Relaxed structures from a DFT study of a Si vacancy near the interface of SiO2 on Si(111)

They can include metastable forms and reference structures, such as a clean host or a free molecule. Learned potentials proposed many of the starting structures, and made any amorphous part.

A periodic cell (H6O85Si181, charge +1, net moment 1 μB), relaxed in HSE06:
272
Lattice="11.5491 0 0 0 13.3358 0 -0.2515 0.7446 30.4363" pbc="T T T"
H 1.902 11.611 0.27
Si 9.56 3.727 0.521
Si 7.591 0.302 0.633
Si 11.274 0.403 0.646
Si 4.13 0.664 0.725
Si 1.949 3.537 0.691
Si 0.071 7.054 0.734
Si 3.71 7.081 0.735
Si 5.575 10.34 0.678
Si 9.575 10.307 0.669
Si 5.71 3.754 0.789
Si 7.632 6.926 0.845
Si 7.658 2.562 1.381
Si 11.46 2.589 1.41
Si 7.585 9.218 1.365
Si 1.896 5.797 1.472
Si 9.644 5.911 1.478
Si 1.842 10.806 1.528
Si 5.699 12.494 1.539
Si 9.497 12.499 1.493
Si 5.645 5.96 1.585
Si 3.695 9.295 1.619
Si 11.521 9.303 1.57
Si 3.842 2.685 1.748
Si 1.848 12.184 3.629
Si 7.652 2.446 3.767
Si 11.485 2.435 3.776
Si 1.873 5.75 3.837
Si 9.592 5.754 3.824
Si 7.613 9.12 3.764
Si 9.552 12.444 3.844
Si 5.686 5.775 3.907
Si 3.82 9.079 3.936
Si 11.431 9.077 3.897
Si 5.673 12.459 3.891
Si 3.782 2.425 4.019
Si 1.828 1.173 4.462
Si 9.558 1.337 4.59
Si 11.502 4.64 4.625
Si 7.645 4.658 4.585
Si 1.846 7.981 4.625
Si 9.507 7.971 4.621
Si 7.619 11.324 4.607
Si 11.458 11.298 4.642
Si 5.75 1.337 4.654
Si 3.766 4.67 4.711
Si 5.74 7.988 4.672
Si 3.764 11.3 4.676
Si 1.837 1.254 6.881
Si 7.642 4.668 6.947
Si 5.727 1.326 6.999
Si 9.557 1.334 6.953
Si -0.058 4.652 6.972
Si 3.777 4.666 7.034
Si 1.852 7.982 6.973
Si 5.722 8.003 7.014
Si 9.537 7.988 6.983
Si 3.774 11.332 7.02
Si 7.629 11.323 6.968
Si 11.467 11.329 6.986
Si 1.849 3.496 7.713
Si 5.726 3.556 7.749
Si 9.554 3.554 7.737
Si 3.775 0.224 7.762
Si 7.645 0.206 7.755
Si 11.463 0.209 7.759
Si 3.779 6.894 7.773
Si 7.627 6.875 7.79
Si 11.476 6.88 7.752
Si 1.835 10.204 7.755
Si 5.708 10.226 7.78
Si 9.548 10.212 7.766
Si 1.854 3.527 10.077
Si 5.734 3.556 10.093
Si 9.556 3.562 10.086
Si -0.06 6.887 10.109
Si 3.782 6.887 10.115
Si 7.627 6.887 10.147
Si 1.831 10.201 10.104
Si 5.709 10.229 10.131
Si 9.555 10.223 10.128
Si 7.635 13.542 10.105
Si 11.459 13.548 10.119
Si 3.775 13.566 10.13
Si -0.085 2.443 10.867
Si 7.649 2.427 10.871
Si 3.801 2.475 10.87
Si 1.863 5.755 10.877
Si 5.692 5.763 10.906
Si 9.567 5.783 10.882
Si -0.088 9.096 10.936
Si 3.767 9.113 10.868
Si 7.635 9.121 10.915
Si 1.839 12.422 10.867
Si 5.706 12.449 10.913
Si 9.533 12.44 10.938
Si 7.664 2.427 13.217
Si -0.079 2.451 13.209
Si 3.817 2.509 13.217
Si 1.877 5.768 13.244
Si 9.583 5.794 13.225
Si 3.763 9.117 13.204
Si 1.83 12.41 13.211
Si 5.686 5.758 13.262
Si -0.099 9.094 13.31
Si 7.641 9.132 13.272
Si 5.705 12.456 13.279
Si 9.506 12.453 13.312
Si 1.887 1.337 13.821
Si 7.662 4.659 13.92
Si 5.694 8.008 13.933
Si 5.715 1.371 14.003
Si -0.054 4.666 14.007
Si 1.867 7.99 14.025
Si 3.767 11.324 14.001
Si 11.429 11.337 14.048
Si 9.575 1.353 14.093
Si 9.512 7.977 14.121
Si 3.766 4.693 14.168
Si 7.589 11.324 14.166
Si 1.93 1.322 16.103
Si 7.688 4.631 16.232
Si 5.691 8.018 16.247
Si 5.712 1.39 16.347
Si 3.735 11.319 16.345
Si -0.021 4.688 16.352
Si 1.881 8.006 16.378
Si 11.37 11.34 16.405
Si 9.607 1.384 16.483
Si 9.476 7.92 16.514
Si 3.769 4.713 16.611
Si 7.544 11.311 16.586
Si 0.07 13.601 17.043
Si 3.796 13.557 17.006
Si 1.813 3.429 17.128
Si 5.794 3.621 17.143
Si 7.446 6.765 17.136
Si 1.761 10.247 17.061
Si 7.609 13.623 17.145
Si 9.613 3.656 17.214
Si -0.038 6.902 17.151
Si 3.852 7.033 17.293
Si 5.552 10.134 17.25
Si 9.483 10.141 17.288
H 3.742 13.587 18.485
O 0.545 13.777 18.621
O 1.522 2.978 18.703
O 6.911 6.447 18.687
O 1.647 10.277 18.691
O 7.431 0.519 18.767
O 6.123 3.864 18.75
O 9.72 3.895 18.849
O 4.136 7.434 18.892
O 5.241 9.837 18.862
O 9.535 9.936 18.934
Si 1.197 1.619 19.523
Si 0.164 6.807 19.483
Si 6.556 5.159 19.633
Si 4.534 8.722 19.834
H 1.201 5.826 19.874
O 10.247 6.261 20.011
O 0.598 8.271 20.086
Si 1.609 9.546 20.12
O 7.979 11.672 20.064
Si 8.027 13.277 20.134
O 2.546 1.094 20.241
Si 9.516 4.812 20.181
O 9.535 13.792 20.33
O 7.925 4.892 20.444
Si 8.897 10.378 20.351
O 3.135 9.183 20.498
O 0.132 1.894 20.698
O 5.314 5.373 20.662
O 7.976 9.249 21.039
O 5.523 8.507 21.123
O 1.109 10.642 21.185
Si 10.639 0.889 21.415
O 10.049 10.716 21.408
O 7.189 13.794 21.378
O 4.766 1.405 21.529
O 10.137 4.15 21.496
Si 3.169 1.473 21.671
O -0.156 12.894 21.921
Si 6.705 9.173 22.034
Si -0.12 11.283 21.987
O 2.71 2.966 22.109
Si 5.184 5.514 22.267
Si 6.032 0.886 22.369
O 10.021 1.775 22.629
O 1.389 6.852 22.589
O 6.31 10.636 22.607
O 6.625 6.096 22.68
Si 10.428 3.341 22.843
O 3.938 6.445 22.751
O 2.652 13.784 22.823
H 0.607 7.259 22.96
O 5.111 4.109 23.066
O 0.416 3.431 23.234
O 6.615 2.02 23.346
O 5.58 12.997 23.29
O 7.101 8.414 23.43
Si 1.981 3.395 23.495
O 0.016 10.829 23.519
Si 2.55 6.351 23.599
Si 6.039 11.585 23.878
O 2.434 4.815 24.048
Si 7.019 6.909 23.999
Si 5.999 3.276 24.118
O 9.679 4.016 24.092
Si 2.269 0.718 24.377
O 2.345 2.305 24.633
O 8.417 6.338 24.613
O 0.751 13.611 24.645
O 7.215 4.069 24.797
O 4.824 11.07 24.804
H 9.851 13.109 24.845
Si 0.72 10.586 24.934
O 2.298 10.89 24.935
O 7.323 11.782 24.865
Si 8.64 4.772 25.03
O 2.381 7.141 25.016
O 5.803 6.666 25.068
O 5.04 2.832 25.343
O 0.592 9.025 25.282
O 3.298 13.263 25.338
Si 3.539 11.681 25.566
Si 11.107 13.069 25.588
O 0.001 11.557 26.008
Si 1.487 7.952 26.083
Si 7.534 12.036 26.448
O 9.101 4.667 26.582
Si 5.739 6.288 26.642
O 7.534 13.607 26.826
Si 5.082 3.263 26.892
O 8.932 11.364 26.911
O 10.959 13.979 26.911
O 5.77 4.719 27.008
O 0.368 7.169 26.984
O 7.068 6.994 27.185
O 2.496 8.619 27.162
O 3.75 11.477 27.164
O 4.388 6.819 27.323
O 6.362 11.36 27.301
O 3.617 3.318 27.554
O 5.899 2.159 27.733
O 8.468 2.468 27.849
O 10.928 3.164 27.789
O 10.627 9.423 27.758
Si 9.424 3.752 27.87
Si 7.294 1.397 27.952
Si -0.055 1.666 28.009
O 1.548 1.771 27.953
Si 3.784 8.137 28.005
O 4.928 9.266 27.959
Si 5.009 10.873 27.98
O 9.499 7.095 28.117
Si 10.926 7.85 28.072
Si 9.303 10.305 28.068
O 8.067 9.263 28.197
Si 7.992 7.654 28.288
Si 2.669 2.671 28.66
O 9.252 4.499 29.305
O 7.286 0.773 29.45
O 11.041 1.08 29.456
O 0.029 7.744 29.543
O 3.392 7.83 29.534
O 9.47 11.093 29.468
O 5.012 11.336 29.523
O 3.508 1.601 29.602
O 2.005 3.855 29.555
H 5.27 4.455 29.75
O 7.308 7.282 29.689

A periodic cell (H6O85Si181, charge -2), relaxed in HSE06:
272
Lattice="11.5491 0 0 0 13.3358 0 -0.2515 0.7446 30.4363" pbc="T T T"
Si 9.529 3.742 0.56
Si 7.607 0.267 0.699
Si 5.582 10.435 0.745
Si 9.595 10.359 0.718
Si 11.498 0.382 0.845
Si 1.95 3.544 0.762
Si 5.711 3.75 0.809
Si 0.059 7.057 0.782
Si 3.734 7.088 0.791
Si 3.727 0.508 0.929
Si 7.625 6.984 0.884
Si 1.846 10.675 1.273
Si 7.649 2.551 1.4
Si 11.423 2.634 1.431
Si 7.584 9.28 1.398
Si 1.899 5.812 1.498
Si 9.621 5.924 1.494
Si 9.555 12.563 1.532
Si 5.661 5.953 1.602
Si 3.731 9.302 1.645
Si 11.502 9.287 1.602
Si 5.647 12.618 1.564
Si 3.875 2.66 1.738
Si 1.833 12.938 2.141
Si 7.642 2.458 3.787
Si 11.491 2.458 3.785
Si 9.589 5.8 3.846
Si 7.605 9.168 3.799
Si 1.869 5.802 3.862
Si 5.673 5.829 3.928
Si 11.446 9.228 3.945
Si 5.614 12.431 3.922
Si 9.614 12.403 3.89
Si 3.76 2.453 4.006
Si 3.776 9.259 3.984
Si 1.839 1.049 4.23
Si 0.161 11.5 4.537
Si 5.725 1.333 4.628
Si 9.56 1.329 4.566
Si 7.638 4.685 4.58
Si 11.498 4.664 4.623
Si 1.84 8.05 4.609
Si 9.534 8.036 4.608
Si 7.614 11.389 4.591
Si 3.51 11.541 4.594
Si 3.76 4.691 4.706
Si 5.686 8.066 4.654
Si 1.836 1.162 6.729
Si 9.561 1.328 6.93
Si 7.639 4.67 6.941
Si 3.792 11.314 6.918
Si 11.457 11.31 6.872
Si 5.716 1.323 6.973
Si -0.055 4.654 6.964
Si 3.767 4.667 7.025
Si 1.85 8.008 6.959
Si 5.717 8.012 7
Si 9.536 7.996 6.971
Si 7.629 11.317 6.95
Si 1.847 3.431 7.627
Si 3.768 0.189 7.708
Si 7.64 0.206 7.731
Si 9.554 3.548 7.719
Si 5.72 3.551 7.73
Si 11.482 6.885 7.737
Si 1.836 10.239 7.716
Si 9.563 10.223 7.743
Si 11.467 13.506 7.701
Si 3.77 6.899 7.757
Si 7.625 6.879 7.769
Si 5.697 10.234 7.765
Si 1.851 3.5 10.013
Si 5.729 3.553 10.075
Si 9.554 3.558 10.069
Si -0.062 6.886 10.093
Si 3.777 6.885 10.098
Si 7.624 6.886 10.129
Si 1.828 10.2 10.067
Si 5.71 10.22 10.113
Si 9.553 10.215 10.105
Si 7.632 13.538 10.082
Si 11.463 13.538 10.07
Si 3.766 13.558 10.083
Si -0.085 2.429 10.837
Si 3.794 2.462 10.842
Si 1.859 5.732 10.84
Si 1.835 12.416 10.845
Si 7.646 2.423 10.856
Si 5.688 5.759 10.89
Si 9.564 5.781 10.871
Si -0.087 9.096 10.92
Si 3.761 9.113 10.853
Si 7.635 9.117 10.908
Si 5.698 12.445 10.886
Si 9.535 12.435 10.909
Si -0.081 2.442 13.184
Si 7.66 2.421 13.205
Si 3.811 2.499 13.193
Si 1.873 5.753 13.215
Si 5.684 5.752 13.248
Si 9.579 5.79 13.219
Si 3.758 9.108 13.19
Si 1.826 12.403 13.191
Si -0.102 9.085 13.297
Si 7.638 9.12 13.263
Si 9.505 12.446 13.287
Si 5.698 12.451 13.255
Si 1.882 1.328 13.81
Si 7.658 4.652 13.921
Si 5.69 8 13.931
Si 5.71 1.364 13.992
Si -0.056 4.654 13.995
Si 1.863 7.976 14.011
Si 3.762 11.317 13.991
Si 11.425 11.329 14.037
Si 9.573 1.344 14.079
Si 9.509 7.972 14.127
Si 7.584 11.318 14.142
Si 3.761 4.682 14.151
Si 1.925 1.311 16.093
Si 7.683 4.624 16.238
Si 5.686 8.003 16.248
Si 5.709 1.381 16.339
Si -0.023 4.671 16.345
Si 3.73 11.308 16.337
Si 1.878 7.993 16.37
Si 11.363 11.328 16.397
Si 9.603 1.371 16.475
Si 9.469 7.915 16.528
Si 3.764 4.702 16.599
Si 7.533 11.299 16.562
Si 3.791 13.548 17.002
Si 0.068 13.588 17.039
Si 1.813 3.413 17.128
Si 5.787 3.611 17.147
Si 1.756 10.235 17.057
Si 7.604 13.606 17.139
Si 9.609 3.642 17.212
Si 7.438 6.754 17.155
Si -0.04 6.887 17.151
Si 5.545 10.12 17.249
Si 3.846 7.02 17.296
Si 9.469 10.146 17.296
H 3.733 13.584 18.482
O 0.549 13.757 18.622
O 1.535 2.955 18.71
O 6.896 6.431 18.71
O 1.648 10.265 18.693
O 7.425 0.477 18.768
O 6.102 3.852 18.764
O 9.722 3.877 18.855
O 4.131 7.417 18.904
O 5.24 9.822 18.869
O 9.499 9.99 18.955
Si 1.197 1.597 19.525
Si 0.158 6.794 19.48
Si 6.545 5.138 19.651
Si 4.534 8.707 19.84
H 1.191 5.819 19.897
O 10.24 6.247 20.013
O 0.591 8.261 20.084
Si 1.606 9.535 20.119
Si 9.515 4.794 20.183
O 7.927 11.676 20.178
Si 8.008 13.283 20.157
O 2.529 1.065 20.271
O 9.535 13.753 20.325
O 7.924 4.867 20.449
Si 8.875 10.386 20.389
O 3.133 9.173 20.503
O 0.118 1.877 20.69
O 5.318 5.336 20.705
O 5.523 8.489 21.132
O 7.979 9.226 21.061
O 1.099 10.628 21.186
O 7.191 0.567 21.371
Si 10.631 0.87 21.41
O 10.044 10.706 21.437
O 10.143 4.139 21.5
O 4.741 1.402 21.565
Si 3.143 1.463 21.703
O -0.156 12.885 21.931
Si -0.118 11.273 22.007
O 2.689 2.968 22.106
Si 6.707 9.135 22.059
Si 5.189 5.481 22.314
Si 6.021 0.896 22.393
O 9.988 1.756 22.609
O 1.428 6.966 22.619
O 6.319 10.59 22.648
O 6.638 6.05 22.716
Si 10.408 3.315 22.848
O 3.954 6.435 22.786
O 2.615 13.795 22.866
H 0.688 7.431 23.01
O 5.095 4.091 23.132
O 0.395 3.363 23.243
O 5.601 12.951 23.244
O 6.562 1.994 23.427
O 7.109 8.363 23.443
Si 1.962 3.394 23.496
O 0.038 10.827 23.535
Si 2.555 6.381 23.625
Si 6.056 11.568 23.902
O 2.362 4.839 24.009
Si 7.029 6.864 24.04
O 9.659 3.987 24.089
Si 5.975 3.264 24.209
Si 2.276 0.741 24.437
O 2.374 2.335 24.642
O 8.432 6.301 24.644
O 7.222 4.042 24.845
O 4.827 11.078 24.816
O 0.765 13.649 24.759
O 7.335 11.79 24.88
Si 0.739 10.598 24.961
O 2.309 10.937 24.952
H 9.879 13.172 24.954
Si 8.654 4.736 25.08
O 5.816 6.626 25.105
O 2.396 7.129 25.059
O 0.64 9.031 25.284
O 5.017 2.856 25.436
O 3.341 13.287 25.355
Si 3.561 11.701 25.604
Si 11.126 13.088 25.712
O 0.005 11.548 26.033
Si 1.503 7.956 26.128
Si 7.541 12.037 26.478
O 9.167 4.63 26.603
Si 5.757 6.28 26.699
O 7.52 13.604 26.849
O 8.944 11.371 26.927
Si 5.083 3.263 27.004
O 0.367 7.191 27.006
O 5.802 4.714 27.07
O 10.985 13.921 27.074
O 7.088 7.002 27.204
O 2.517 8.622 27.191
O 3.765 11.487 27.19
O 4.403 6.83 27.348
O 6.358 11.34 27.289
O 3.647 3.348 27.693
O 5.888 2.12 27.79
O 8.429 2.475 27.822
O 10.634 9.436 27.776
O 1.58 1.849 27.877
O 10.899 3.098 27.928
Si 9.416 3.726 27.936
Si 7.293 1.375 28.01
O 4.932 9.277 27.984
Si 5.022 10.884 28.033
O 9.502 7.11 28.135
Si 10.929 7.866 28.117
Si 3.799 8.14 28.059
Si 9.312 10.322 28.106
Si 0.013 1.635 28.152
O 8.074 9.278 28.185
Si 7.997 7.673 28.324
Si 2.657 2.664 28.765
O 9.188 4.514 29.325
O 7.343 0.751 29.486
O 9.463 11.109 29.494
O -0.236 1.034 29.62
O 1.948 3.869 29.599
O 0.031 7.754 29.573
O 3.403 7.83 29.572
O 5.049 11.363 29.552
O 3.358 1.562 29.723
O 7.299 7.331 29.713
H 5.319 4.502 29.762
H 1.611 11.852 30.271

A periodic cell (H6O85Si181, charge -1, net moment 1 μB), relaxed in HSE06:
272
Lattice="11.5491 0 0 0 13.3358 0 -0.2515 0.7446 30.4363" pbc="T T T"
Si 9.408 3.581 0.57
Si 7.527 0.188 0.693
Si 11.365 0.25 0.698
Si 1.776 10.246 0.731
Si 9.52 10.23 0.701
Si 5.542 10.324 0.714
Si 3.689 6.894 0.766
Si 11.518 6.855 0.752
Si 3.673 0.356 0.923
Si 1.837 3.412 0.887
Si 7.538 6.794 0.878
Si 5.411 3.468 1.145
Si 7.518 9.127 1.367
Si 7.509 2.439 1.457
Si 11.311 2.468 1.465
Si 1.837 5.693 1.548
Si 9.546 5.76 1.496
Si 3.686 9.132 1.521
Si 11.43 9.094 1.497
Si 9.466 12.449 1.494
Si 1.745 12.473 1.484
Si 5.572 5.761 1.636
Si 5.601 12.506 1.565
Si 3.51 2.347 2.154
Si -0.003 2.299 3.81
Si 7.575 2.463 3.826
Si 7.581 9.132 3.767
Si 11.447 9.13 3.841
Si 9.496 12.469 3.846
Si 1.718 12.711 3.838
Si 1.847 5.747 3.903
Si 9.594 5.747 3.85
Si 3.723 9.194 3.87
Si 5.632 12.496 3.912
Si 5.639 5.808 3.959
Si 3.493 2.318 4.529
Si 9.529 1.379 4.575
Si 11.492 4.558 4.611
Si 7.624 4.697 4.606
Si 1.827 8.01 4.614
Si 9.52 8.009 4.585
Si 5.659 8.067 4.641
Si 7.577 11.349 4.607
Si 11.468 11.38 4.556
Si 3.631 11.463 4.602
Si 5.664 1.373 4.734
Si 3.746 4.666 4.787
Si 2.179 1.553 6.647
Si 9.652 1.404 6.919
Si -0.025 11.433 6.902
Si -0.01 4.709 6.958
Si 7.684 4.74 6.961
Si 1.88 8.071 6.963
Si 5.747 8.108 6.989
Si 9.586 8.074 6.951
Si 3.792 11.431 6.96
Si 7.668 11.388 6.962
Si 5.851 1.379 7.051
Si 3.838 4.806 7.093
Si 0.143 0.379 7.517
Si 9.606 3.62 7.732
Si -0.037 6.945 7.729
Si 1.867 10.3 7.728
Si 9.611 10.309 7.735
Si 3.873 0.322 7.753
Si 7.77 0.264 7.768
Si 1.93 3.634 7.755
Si 5.775 3.631 7.767
Si 3.823 7.024 7.792
Si 7.663 6.97 7.757
Si 5.726 10.327 7.755
Si 0.037 0.322 9.956
Si 3.833 0.307 10.119
Si 7.71 0.271 10.106
Si 1.908 3.618 10.103
Si 5.786 3.632 10.104
Si 9.604 3.631 10.078
Si -0.021 6.959 10.09
Si 3.823 6.98 10.127
Si 7.668 6.971 10.12
Si 1.869 10.282 10.08
Si 5.741 10.309 10.11
Si 9.609 10.304 10.096
Si -0.03 2.509 10.841
Si 1.893 12.505 10.841
Si 3.853 2.548 10.875
Si 7.702 2.495 10.872
Si 1.905 5.844 10.885
Si 5.737 5.845 10.901
Si 9.604 5.857 10.867
Si -0.046 9.169 10.918
Si 3.802 9.203 10.872
Si 7.679 9.207 10.888
Si 5.765 12.525 10.902
Si 9.649 12.537 10.864
Si -0.038 2.507 13.189
Si 7.708 2.491 13.217
Si 3.861 2.571 13.219
Si 1.913 5.842 13.247
Si 9.619 5.862 13.215
Si 3.796 9.191 13.206
Si 7.681 9.2 13.248
Si 1.87 12.48 13.193
Si 5.728 5.829 13.256
Si -0.063 9.159 13.296
Si 5.748 12.522 13.267
Si 9.581 12.528 13.26
Si 1.927 1.401 13.82
Si 7.701 4.724 13.921
Si 5.734 8.08 13.924
Si 5.76 1.432 14.006
Si -0.018 4.723 13.995
Si 1.899 8.061 14.03
Si -0.074 11.399 14.042
Si 3.806 11.396 14.003
Si 9.619 1.412 14.086
Si 9.546 8.044 14.117
Si 7.647 11.398 14.123
Si 3.804 4.757 14.161
Si 1.959 1.371 16.103
Si 7.719 4.685 16.236
Si 5.717 8.066 16.238
Si 0.005 4.731 16.346
Si 5.749 1.438 16.35
Si 1.901 8.061 16.384
Si 3.76 11.373 16.353
Si 11.396 11.387 16.403
Si 9.635 1.429 16.481
Si 9.495 7.976 16.518
Si 7.573 11.362 16.55
Si 3.796 4.758 16.604
Si 0.098 13.646 17.04
Si 3.828 13.612 17.012
Si 1.838 3.474 17.135
Si 5.823 3.668 17.141
Si 7.463 6.813 17.148
Si 1.785 10.298 17.079
Si 9.64 3.699 17.217
Si -0.019 6.947 17.151
Si 5.581 10.178 17.245
Si 7.64 13.661 17.153
Si 3.874 7.075 17.279
Si 9.498 10.201 17.29
H 3.775 13.653 18.491
O 0.571 0.479 18.622
O 1.547 3.016 18.714
O 6.912 6.492 18.697
O 1.663 10.327 18.713
O 7.459 0.516 18.781
O 6.15 3.903 18.752
O 9.747 3.925 18.859
O 4.16 7.465 18.883
O 5.285 9.864 18.863
O 9.511 10.03 18.943
Si 1.22 1.653 19.528
Si 0.202 6.828 19.479
Si 6.569 5.197 19.641
H 1.25 5.85 19.849
Si 4.572 8.744 19.826
O 10.299 6.272 20.038
O 0.642 8.29 20.088
Si 1.644 9.573 20.131
Si 9.54 4.835 20.194
O 7.954 11.714 20.189
Si 8.036 13.321 20.174
O 2.561 1.121 20.254
O 9.56 13.799 20.341
O 7.948 4.944 20.439
Si 8.896 10.417 20.385
O 3.176 9.218 20.492
O 0.15 1.914 20.705
O 5.324 5.377 20.677
O 5.557 8.488 21.109
O 8.005 9.253 21.055
O 1.14 10.642 21.222
O 7.218 0.598 21.392
Si 10.669 0.896 21.421
O 10.077 10.725 21.418
O 10.125 4.152 21.516
O 4.766 1.426 21.559
Si 3.168 1.485 21.696
O -0.122 12.9 21.915
Si 6.729 9.139 22.046
Si -0.096 11.289 22.012
O 2.69 2.97 22.14
Si 5.184 5.495 22.288
Si 6.028 0.9 22.402
O 10.049 1.771 22.64
O 1.391 6.805 22.588
O 6.308 10.584 22.627
O 6.633 6.06 22.696
O 3.938 6.431 22.772
O 2.655 13.784 22.835
Si 10.418 3.344 22.867
H 0.605 7.21 22.954
O 5.101 4.087 23.077
O 5.6 12.942 23.228
O 0.402 3.478 23.262
O 7.124 8.366 23.432
O 6.536 1.979 23.472
Si 1.966 3.397 23.531
O 0.016 10.839 23.544
Si 2.546 6.339 23.624
Si 6.034 11.552 23.883
Si 7.022 6.866 24.023
O 9.634 3.976 24.111
O 2.447 4.806 24.089
Si 5.936 3.276 24.196
Si 2.257 0.699 24.392
O 8.414 6.297 24.648
O 0.744 13.569 24.636
O 2.309 2.287 24.652
O 7.178 4.053 24.84
O 4.796 11.064 24.788
O 7.309 11.745 24.874
H 9.844 13.136 24.918
O 2.334 7.152 25.017
Si 0.701 10.586 24.973
O 2.282 10.877 24.969
Si 8.615 4.729 25.082
O 5.792 6.616 25.067
O 0.554 9.027 25.311
O 3.294 13.249 25.345
O 4.945 2.913 25.416
Si 3.532 11.666 25.59
Si 11.115 13.082 25.637
O -0.017 11.558 26.043
Si 1.429 7.931 26.11
Si 7.499 11.94 26.477
O 9.079 4.608 26.621
Si 5.709 6.283 26.659
O 11.037 0.681 26.932
O 8.902 11.267 26.924
O 7.447 13.497 26.884
Si 5.049 3.28 26.992
O 0.295 7.123 26.962
O 5.768 4.73 27.083
O 7.012 7.049 27.175
O 2.42 8.571 27.217
O 3.748 11.455 27.179
O 4.332 6.822 27.264
O 6.328 11.184 27.257
O 5.902 2.138 27.728
O 3.622 3.337 27.719
O 8.479 2.35 27.77
O 10.594 9.351 27.826
O 10.906 3.156 27.877
Si 9.375 3.672 27.915
Si 7.267 1.332 27.984
Si 4.98 10.828 28.032
Si -0.034 1.669 28.102
O 1.564 1.814 28.073
O 9.432 7.029 28.117
Si 10.871 7.763 28.102
Si 3.707 8.067 28.061
O 4.814 9.23 28.091
Si 9.277 10.252 28.128
Si 7.939 7.608 28.336
O 8.042 9.217 28.305
Si 2.689 2.671 28.852
O 9.085 4.385 29.338
O 7.262 0.754 29.482
O 11.013 1.02 29.485
O 9.431 11.09 29.49
O 5.058 11.375 29.535
O -0.022 7.569 29.553
O 3.336 7.628 29.553
O 2.003 3.843 29.743
O 7.231 7.183 29.703
H 1.546 10.944 29.674
O 3.512 1.635 29.788
H 4.814 4.14 30.133
